compound, space group, case, functional, remark, result
"hydroxylated monoclinic HfO2(001), with 7.6 bridging OH per nm²", -, "surface O atom (bonded to 2 Hf, and to Ti of the adsorbate; 0.8 Å below the adsorbate-free surface's top heavy atom; one of 2 alike) beside the adsorbed product of the step O-H* + Ti(OiPr)4 → O-Ti(OiPr)3* + iPrOH, coverage 0.95 per nm²", r2SCAN on r2SCAN+rVV10 geometries, the product may have lower forms, net Bader charge of the oxygen atom in the ground state -1.28 e; q_Bader(O) with the core hole (hole charge included) -0.79 e; range of initial-state O 1s core-level shifts among like atoms (max − min) 0.19 eV
NbAl3, I4/mmm, "Ca migration by the vacancy mechanism, on Al's site, paired with a vacancy of Al, rich limits set by the pure elements or spontaneous vacancies, ignoring other compounds", optB86b-vdW on r2SCAN geometries, the same calculation in r2SCAN missed its lab check; diffusion in real samples may be far faster, Q with thermal equilibrium vacancies (Nb-rich limit) 2.91 eV; Q with thermal equilibrium vacancies (Al-rich limit) 3.47 eV
"one Zr atom on unsupported monolayer h-BN with a hole formed by removing one N and its three neighbours, its 6 rim atoms each bonded to one H", -, -, rev-vdW-DF2 on r2SCAN+rVV10 geometries, the same calculation in r2SCAN+rVV10 missed its lab check, "binding energy at the most stable site, relative to the free atom (positive = bound) 1.18 eV; E_TS (through-sheet penetration, free atom = 0) -0.37 eV; energy at the most stable site relative to an adatom on the pristine sheet -0.09 eV; transition-state energy for passing through the sheet, relative to an adatom on the pristine sheet 0.72 eV"
In-Ga-O in the amorphous phase (In:Ga at. ratio 1:5), -, "O atom (bonded to 3 Ga; 2.71 Å from the defect) at an O vacancy (charge +2; the missing O was bonded to 4 Ga; nearest metals Ga at 2.2 Å, Ga at 2.3 Å, Ga at 3.1 Å, Ga at 3.1 Å and Ga at 3.1 Å)", HSE06 on r2SCAN geometries, such values missed their lab check; a learned potential made the glass; includes a lasting rearrangement of the glass, electric quadrupole coupling constant C_Q of the O-17 nucleus 4.90 MHz
anatase TiO2 (I41/amd) with F on 0.781% of the O sites (4.6×10²⁰ cm⁻³), -, "periodic array of neutral dopants, at the undoped r2SCAN lattice, no spin-orbit coupling", TASK on r2SCAN geometries, the same calculation in HSE06 missed its lab check, theoretical change in the gap between the host-like VBM and CBM on doping 0.047 eV
Al2O3 on 4H-SiC(0001), -, "interstitial H (charge +1; 4.6 Å into the 4H-SiC from the interface at the Si face (0001) of 4H-SiC; nearest its centre are H at 0.0 Å, C at 1.1 Å and Si at 1.8 Å) in a stack", PBEsol on HSE06 geometries, atoms' shifts narrowly missed their lab check; one small model of the interface, "C 1s ΔBE due to the defect (initial state, single atom, r = 1.1 Å from the defect centre) 1.38 eV; Si 2p ΔBE due to the defect (initial state, single atom, r = 1.8 Å from the defect centre) 1.09 eV; C 1s ΔBE due to the defect (initial state, single atom, r = 2.1 Å from the defect centre) 0.64 eV; mean initial-state Si 2p core-level shift (CLS) in binding energy due to the defect for 2 atoms at 2.1 Å from its centre 0.58 eV; mean initial-state C 1s core-level shift (CLS) in binding energy due to the defect for 2 atoms at 2.4 Å from its centre 0.46 eV; mean initial-state Si 2p core-level shift (CLS) in binding energy due to the defect for 2 atoms at 2.6 Å from its centre 0.42 eV"
gas-phase reaction VCl3(NiPr2) → VCl3 + NiPr2, -, -, a collision-limit estimate on CCSD(T)//PBE0-D3(BJ), not checked against measurements; the program warned about an electronic state, log₁₀ of the upper-bound high-pressure-limit rate coefficient in s⁻¹ at 200 °C -13.1; log₁₀ of the upper-bound high-pressure-limit rate coefficient in s⁻¹ at 300 °C -7.3; log₁₀ of the upper-bound high-pressure-limit rate coefficient in s⁻¹ at 400 °C -3.2
amorphous In-Ga oxide (In:Ga = 1:2), -, "O atom (bonded to 3 Ga; 2.76 Å from the defect) at an O vacancy holding one H (charge -1; as H on metal; the missing O was bonded to 2 In and 2 Ga; nearest metals In at 1.8 Å, Ga at 2.0 Å, In at 2.1 Å, Ga at 2.5 Å and Ga at 3.7 Å)", HSE06 on r2SCAN geometries, "such values missed their lab check; a learned potential made the glass; metals trap two of the electrons, and in HSE06 such forms are almost never as stable as charge +1", electric quadrupole coupling constant C_Q of the O-17 nucleus 3.88 MHz